Calculated properties

Calculations on heavily arsenic-doped β-Ga2O3 (C2/m) with dopants occupying 4.17% of the gallium sites (1.6×10²¹ atoms/cm³) (periodic array of neutral dopants, site beside 6 O, at the undoped r2SCAN lattice, second-lowest competing form, moved to the site beside 4 O, site symmetry 1) with DFT-r2SCAN (remark: not checked against measurements) yield an energy relative to the preferred form with site symmetry m of 0.22 eV, a mean NN distance dNN of As of 1.930 Å, a distance from As to its closest neighboring atom of 1.825 Å, a maximum nearest-neighbour distance of As of 2.158 Å and an off-site displacement of the arsenic atom of 0.28 Å.